Calculated properties

- methylated amorphous SiO2 (a model of SiOCH), with 2.8 Si-CH3 and 1.4 OH per nm², reaction O-H* + SiH2(NEt2)2 → O-SiH2(NEt2)* + HNEt2 (SiH2(NEt2)2 = bis(diethylamino)silane) at a full inhibitor layer of (dimethylamino)trimethylsilane (bound by SiMe3(NMe2) + H* → SiC3H9* + C2H7N; 0.7 per nm²), 1.45 nm² cell: r2SCAN+rVV10 (remark: an unconfirmed saddle; one patch of a glass that a learned potential made; the slab may have a lower form) Bader partial charge on the reacting O atom in the transition-state structure -1.59 e, Bader partial charge on the reacting H atom in the transition-state structure 0.50 e, Bader partial charge on the reacting Si atom in the transition-state structure 2.98 e, Bader partial charge on the reacting N atom in the transition-state structure -1.37 e
- β-Si3N4 in P63/m, Al on Si's site next to interstitial H, charge -1, spin 1/2, about Cs symmetry, nucleus: Si with 4 N at 1.73 to 1.74 Å, 2.74 Å from the atom with the most spin: DD-PBE0 on HSE06 geometries (remark: this charge is never the stable one; the isotropic part lacks core polarization) isotropic part of the ²⁹Si hyperfine tensor -2.14 MHz, b(²⁹Si) (A∥ = a + 2b) -0.48 MHz
- solid Sn(C8H21N2Si2)2 (C8H21N2Si2 has SMILES CC(=N[Si](C)(C)C)[N-][Si](C)(C)C), molecular crystal, space group Pbcn, 4 formula units per primitive cell: r2SCAN-D4//rev-vdW-DF2 (remark: the same calculation in rev-vdW-DF2 missed its lab check on differences between like compounds) static sublimation energy without vibrational contributions 122.2 kJ mol⁻¹, enthalpy of sublimation at 298 K, estimated as the static sublimation energy minus 2RT 117.2 kJ mol⁻¹, ΔE<sub>disp</sub> (D4 part of the static sublimation energy) 92.4 kJ mol⁻¹
- formation of MoF* and NH<sub>3</sub>* from Mo(NH<sub>3</sub>)F* on the Mo/N-terminated (001) facet of β-phase Mo<sub>2</sub>N: RPBE//rev-vdW-DF2 activation barrier relative to the adsorbed reactant 0.20 eV
- 4H-SiC, Cu<sub>Si</sub> center, on the hexagonal site of Si, net spin 3 μB at charge 0 and 2 μB at charge -1: HISS + one-dimensional multiphonon theory with HSE06 coupling (remark: other routes probably dominate; such values missed their lab check badly, and real capture can be far faster) direct nonradiative multiphonon hole capture cross section at room temperature, initial charge state -1 2e-23 cm²
- amorphous TiO<sub>2</sub> film surface with an areal OH density of 4.1/nm², reaction OH* + EtOH → OEt* + H2O (EtOH = ethanol), 1.46 nm² cell, gas at 10 Pa: transition-state theory on r2SCAN+rVV10 (remark: this method missed its lab check on sticking probabilities; a lower path may exist; one patch of a glass that a learned potential made; the saddle may be that of another motion) Arrhenius activation energy at 250 °C, relative to the adsorbed state 0.67 eV, log10 of the forward prefactor in s⁻¹ at 250 °C, with the adsorbed state as the initial state 14.0, log10(k/s⁻¹) from the adsorbed state at 250 °C 7.6, log10 of the reverse rate constant in s⁻¹ at 250 °C 12.6, base-10 logarithm of the reactive sticking coefficient, 250 °C -2.1
- low-density amorphous InGaZnO<sub>4</sub> (4.75 g/cm³), O atom (bonded to 1 In and 2 Ga; 3.34 Å from the defect) at an O vacancy (charge 0; the missing O was bonded to 1 In, 1 Ga and 2 Zn; nearest metals Zn at 2.1 Å, Ga at 2.2 Å, In at 2.3 Å, Zn at 2.4 Å and Zn at 3.0 Å): r²SCAN (remark: such values missed their lab check; a learned potential made the glass) nuclear quadrupole coupling constant C_Q of ¹⁷O 6.14 MHz, quadrupolar asymmetry parameter η<sub>Q</sub> 0.04
- non-crystalline In-Zn oxide of metal composition In:Zn = 1:2, In atom (bonded to 6 O at 2.09 to 2.54 Å), defect-free, quenched sample 2: HSE06 on r2SCAN geometries (remark: such values missed their lab check, which had only other elements; a learned potential made the glass) ¹¹⁵In quadrupolar coupling constant C_Q -179 MHz
- non-crystalline Ga-Zn oxide of metal composition Ga:Zn = 1:2, Zn atom (bonded to 4 O; 3.38 Å from the defect) at interstitial H (charge -1; as a hydroxyl; nearest metals Ga at 2.3 Å, Zn at 2.3 Å, Zn at 2.4 Å, Zn at 2.6 Å and Zn at 2.7 Å): r²SCAN (remark: such values missed their lab check; a learned potential made the glass; metals trap two of the electrons, and in HSE06 such forms are almost never as stable as charge +1; includes a lasting rearrangement of the glass) nuclear quadrupole coupling constant C_Q of ⁶⁷Zn -19.9 MHz, quadrupolar asymmetry parameter η<sub>Q</sub> 0.35
- Hf-substituted perovskite BaTiO<sub>3</sub> (1 Hf on Ti sites per 8 formula units), stress-free, space group R3m, pseudocubic axes a ≤ b ≤ c, single domain at 0 K and fixed strain: GGA-PBEsol (remark: the same calculation in r2SCAN+rVV10 missed its lab check; the cell is polar, so this may be a frozen ferroelectric's response) lowest principal static dielectric constant 32.4, intermediate principal static relative permittivity 51.2, largest eigenvalue of the static dielectric tensor 51.2
- zircon (ZrSiO<sub>4</sub>), Va<sub>O</sub> center, charge -1, spin 1/2, about Cs symmetry, nucleus: Zr with 7 O at 2.21 to 2.37 Å, with the most spin: r2SCAN on HSE06 geometries (remark: hardly checked against measurements for such a metal; much of the isotropic part may be the PAW potential's error; the isotropic part is numerically unsure by about 3 MHz; the orbital term is left out, and may be large; the isotropic part lacks core polarization; in a test radical the isotropic part was over 25% off the all-electron value) a<sub>iso</sub>(⁹¹Zr) 124 MHz
- amorphous HfO<sub>2</sub> film surface with an areal OH density of 6.7/nm², reaction O-H* + HfCp(NMe2)3 → O-Hf(C5H5)(NMe2)2* + HNMe2 (HfCp(NMe2)3 = (cyclopentadienyl)tris(dimethylamido)hafnium) at a full inhibitor layer of ethanol (bound by EtOH + OH* → C2H5O* + H2O; 5.9 per nm²), 1.19 nm² cell, gas at 10 Pa: transition-state theory on HSE06-D3(BJ)//r2SCAN+rVV10 (remark: not checked against measurements; a surface atom is drawn up, over an unknown barrier; an unconfirmed saddle; one patch of a glass that a learned potential made; with estimated vibrations) Arrhenius activation energy at 250 °C, relative to the adsorbed state 2.47 eV, log10(k/s⁻¹) from the adsorbed state at 250 °C -15.7, log10 of the reverse rate constant in s⁻¹ at 250 °C 9.7, base-10 logarithm of the reactive sticking coefficient, 250 °C -27.7
- hexagonal KAu<sub>4</sub>In<sub>6</sub> in P-6m2, r2SCAN structure: r2SCAN with spin–orbit coupling + Boltzmann transport with a constant mean free path (remark: the same calculation in r2SCAN missed its lab check) ordinary Hall coefficient R<sub>0</sub> at 295 K in a weak field parallel to a (negative for electron-like carriers) 1.26 ×10⁻¹⁰ m³/C, ordinary weak-field Hall coefficient at 295 K with the field along the c axis (negative for electron-like carriers) 8.29 ×10⁻¹⁰ m³/C, 295 K ordinary Hall coeff. (low field, avg. over directions, − for electrons, + for holes) 3.60 ×10⁻¹⁰ m³/C
- a free-standing (100) film of 9 cation layers cut from rock salt (Fm-3m) AlN, bare: one-shot HSE06 on r2SCAN+rVV10 orbitals and geometries (remark: not checked against measurements) specific surface energy (mean of both faces) 1.5 J/m², E<sub>rel</sub> (ref. bulk WZ, P63mc) 481.9 meV per cation, energy of the crystal that it was cut from relative to the bulk wurtzite (P63mc) phase 314.4 meV per cation
- amorphous 5:1:3 indium-gallium-zinc oxide, O atom (bonded to 2 In and 1 Zn; 1.66 Å from the defect) at interstitial H (charge -1; as a hydroxyl; nearest metals Zn at 2.7 Å, In at 2.8 Å, In at 2.8 Å, In at 2.8 Å and Zn at 2.9 Å): HSE06 on r2SCAN geometries (remark: such values missed their lab check; a learned potential made the glass; it may ionize in a larger cell; metals trap two of the electrons, and in HSE06 such forms are almost never as stable as charge +1; includes a lasting rearrangement of the glass) nuclear quadrupole coupling constant C_Q of ¹⁷O -4.15 MHz
- substitutional N at a site 1.8 Å below the Rh(100) surface, N relaxes off the site: r2SCAN+rVV10 on rescaled rev-vdW-DF2 geometries (remark: the same calculation in rev-vdW-DF2 missed its lab check on pure metals) substitution energy E<sub>sub</sub> with NH<sub>3</sub> gas minus 3/2 H<sub>2</sub> as the N reservoir and solid Rh as the Rh reservoir 1.53 eV, energy of the impurity at this site relative to the same kind of site 3.7 Å deep (negative means more stable here) -2.25 eV
- β-Ga<sub>2</sub>O<sub>3</sub> in C2/m, Li<sub>Ga</sub> center, tetrahedral Ga site, charge -2, no free-carrier scattering, 1e20 defects/cm³, axes b < c < a: HSE06 (partly with r2SCAN force constants) + T-matrix and Boltzmann transport (remark: the same calculation in r2SCAN missed its lab check on dopants that give free carriers; the defect's scattering is probably a little low; the change in the bonds probably reaches beyond the atoms calculated) κ<sub>ph</sub> (∥ a, 300 K) 11.2 W/m·K, κ<sub>ph</sub> (∥ b, T = 300 K) 17.2 W/m·K, κ<sub>lat</sub> normal to the ab plane at room temperature 14.8 W/m·K
- tetragonal CuAl<sub>2</sub> in I4/mcm, Ar<sub>i</sub> center, most stable site, Ar next to 8 Al and 4 Cu, host Al displaced off the lattice sites: r²SCAN (remark: rough, from a coarse k-mesh) defect relaxation volume 38.6 Å³
- the gas-phase reaction SbH2(tBu) → SbH + isobutane: CCSD(T)//PBE0-D3(BJ) (remark: not checked against measurements) enthalpy change of the reaction at 298 K 64.5 kJ mol⁻¹
- cubic Ag in Fm-3m, jump of one solute Pt atom into a neighboring Ag vacancy, 2.9 Å jump with fractional vector 0, 0.5, 0.5: PBEsol + a wind-force scattering model (remark: the same calculation in r2SCAN missed its lab check) K (= Z*<sub>w</sub>·ρ, j ∥ jump direction, negative along the electron flow) -221 μΩ-cm
- D022 Al<sub>3</sub>Hf, averaged over orientations, single crystal with fully diffuse surfaces, D022 structure: PBEsol + a Boltzmann size-effect model (remark: not checked against measurements; its bulk resistivity comes from a calculation that missed its lab check) 295 K resistivity of a square nanowire, 5 nm × 5 nm cross-section 38.9 μΩ-cm, 295 K resistivity of a square nanowire, 10 nm × 10 nm cross-section 24.2 μΩ-cm, 295 K resistivity of a square nanowire, 20 nm × 20 nm cross-section 16.8 μΩ-cm, 295 K resistivity of a square nanowire, 50 nm × 50 nm cross-section 12.4 μΩ-cm
- wurtzite AlN with 8.33% Ca and 8.33% Ti on the cation sublattice, (0001) film at +2% biaxial strain, one quasi-random Al40Ca4Ti4N48 cell: GGA-PBEsol (remark: not checked against measurements) a-axis lattice constant 3.251 Å, unit-cell dimension along the c axis 4.929 Å
- vacancy-compensated Zn-doped zinc-blende Al<sub>0.67</sub>Sc<sub>0.33</sub>N (12.5% of cation sites substituted, 4.17% of N sites vacant), stress-free, one quasi-random Al26Sc16Zn6N46 cell: r2SCAN+rVV10 (remark: not checked against measurements) a-axis lattice constant 4.561 Å
- hexagonal Ru in P6<sub>3</sub>/mmc, free-standing 0.7 nm thick (10-10) film, 6 atomic layers, both faces Ru-terminated and cut 0.78 Å above the next layer, with 8.7 Cl atoms/nm² adsorbed in an ordered layer on the top face: r²SCAN (remark: not checked against measurements; magnetic here, unlike the bulk, perhaps spuriously; the adsorbed atoms are so close that they probably repel and overlap) chlorine adsorption energy ΔE<sub>ads</sub> per adatom (referenced to ½ Cl<sub>2</sub>, negative if favorable, without zero-point correction) -1.69 eV
- amorphous 3:2:1 indium-gallium-zinc oxide, O atom (bonded to 3 Ga; 1.96 Å from the defect) at interstitial H (charge +1; as a hydroxyl; nearest metals Ga at 2.4 Å, Ga at 2.7 Å, In at 2.8 Å, Ga at 3.1 Å and Ga at 3.4 Å): r²SCAN (remark: not checked against measurements; a learned potential made the glass; without the cell's charged background, about 0.2 eV higher per unit of positive charge; with the core hole its sign may differ) O 1s BE shift (initial state only) vs. mean O BE of the defect-free film 0.43 eV, O 1s BE shift (initial state only, same atom, defective minus pristine) 0.23 eV
- F on O's site in a stack of amorphous SiO2 between Ru(0001) electrodes with 1.1 more O per nm², 7.2 Å from the electrode's outer plane at interface 1, in the amorphous SiO2, at a site bonded to 2 Si, 10.5×10¹³ per cm²: LAK (remark: one site in one model; far spins add noise; not checked against measurements) formation energy at the metal gate Fermi level, chemical potentials from F<sub>2</sub> and O<sub>2</sub> molecules 1.65 eV
- rs-Al<sub>0.75</sub>Sc<sub>0.25</sub>N doped with 12.5 cat.% Mg and compensated by V_N on 4.17% of the N sites, stress-free, one quasi-random Al30Sc12Mg6N46 cell: DFT-LDA (remark: the same calculation in r2SCAN+rVV10 missed its lab check) total energy difference with respect to the wurtzite phase -41.6 meV per formula unit
- Sc in P63/mmc, slip by 1/3[1-100] on (0001): PBEsol on r2SCAN geometries (remark: not checked against measurements) unstable SFE with out-of-plane relaxation only 238 mJ/m², γ-surface energy at the full slip vector, atoms relaxed only perpendicular to the slip plane 168 mJ/m²
- aluminum- and yttrium-doped Pca2_1 Hf<sub>0.5</sub>Zr<sub>0.5</sub>O<sub>2</sub> with the two dopants on 3.12% and 3.12% of the cation sites respectively and 1.56% of the O sites vacant for charge compensation, stress-free, one quasi-random Hf15Zr15AlYO63 cell, lowest unconstrained path found for polarization reversal in 32 formula units: GGA-PBEsol (remark: not checked against measurements) polarization switching barrier 24.3 meV per formula unit
- clean Co(0001), surface Co atom (bonded to 9 Co, and to Si and Cl of the adsorbate; 0.2 Å above the adsorbate-free surface's top heavy atom) beside reacted SiCl4 (split into Cl2Si (on Co) and 2 × Cl (on Co)), coverage 1.19 per nm²: PBEsol ΔSCF on r2SCAN+rVV10 geometries (remark: its lab check passed, but had no case like this; its calibration, in a metal, may not carry over; other products may be lower; about the mean of a spin-split line) Co 2p3/2 BE (vs. E<sub>F</sub>, one-point calibration to experiment) 778.16 eV
- gas-phase dissociation TaCl4(SMe)⁺ → TaCl4⁺ + SMe: ωB97M-V//ωB97X-D3(BJ) (remark: not checked against measurements) D(0 K) 1.09 eV
- monoclinic Hf<sub>0.5</sub>Zr<sub>0.5</sub>O<sub>2</sub>, space group P21/c, doped with neodymium (12.5% of cation sites) and containing 3.12% compensating oxygen vacancies, stress-free, one quasi-random Hf14Zr14Nd4O62 cell: r2SCAN+rVV10 monoclinic angle 98.5 °, crystal volume per cation-sublattice site 35.75 Å³